Compound, Space group, Method, Result
Zr3Cu4Ge4, Immm, r²SCAN, mean Bader charge (Zr) 1.52 e; mean Bader charge (Cu) -0.26 e; mean Bader charge (Ge) -0.88 e
Ba1 Ge1 Sr1 Zn1, No. 216, r²SCAN, mean Bader charge (Ba) 1.12 e; mean Bader charge (Sr) 1.32 e; mean Bader charge (Zn) -0.67 e; mean Bader charge (Ge) -1.77 e
Be1 Rb2 Sn1 Te4, No. 70, r2SCAN+rVV10, mean Bader charge (Rb) 0.82 e; mean Bader charge (Be) 1.53 e; mean Bader charge (Sn) 0.76 e; mean Bader charge (Te) -0.99 e
Mn2 Na3 S6 U1, No. 12, r²SCAN, mean Bader charge (Na) 0.86 e; mean Bader charge (Mn) 1.30 e; mean Bader charge (U) 2.19 e; mean Bader charge (S) -1.23 e